First-principles data

According to PET-OMAD-S (machine-learned potential), ordered Mg0.5Hg0.5 (space group Pm-3m) has a Hill shear modulus of 15.02 GPa, an E_Hill of 41.13 GPa, an elastic stiffness constant C11 of 63.44 GPa, an elastic stiffness constant C12 of 46.83 GPa, an elastic stiffness constant C44 of 22.33 GPa and a Poisson's ratio νH in the Hill approximation of 0.369. At the GW (G0W0 from PBEsol) level, GaP (gallium phosphide) (+0.5% biaxial strain in the (001) plane) shows a calculated smallest valence-to-conduction band gap at the same k-point of 2.657 eV. Measurements on unstrained GaP (zincblende, F-43m) find a smallest direct gap of 2.78 eV (300 K, at zone centre). At the DFT-PBEsol level, BeCdZnTe3 (space group P3m1) shows a harmonic mean of the directional hole effective masses of 0.251 m_e, a Hill shear modulus of 21.82 GPa, an E_Hill of 56.94 GPa, an elastic stiffness constant C11 of 77.90 GPa and an elastic stiffness constant C12 of 31.48 GPa. At the optB88-vdW level, Ba (space group Im-3m) shows an average DOS within approximately ±0.4 eV of the Fermi level of 1.326 states/eV per atom. At the PET-OMat-S (machine-learned potential) level, AgMo3 (space group P4/mmm) shows an atomic volume of 16.5 Å3/atom. According to PBEsol+D3(BJ), Na2HgI4 (space group P-42m) has a harmonic mean of the directional hole effective masses of 1.032 m_e. At the DFT-PBEsol level, AgGaSn (space group R3m) shows a lowest optical phonon frequency at Γ (imaginary shown as negative) of 50.29 1/cm. According to DFT-PBEsol, Zn2STe (space group P3m1) (at 1 GPa) (remark: without LO-TO splitting) has a highest Γ-point phonon frequency of 305 1/cm.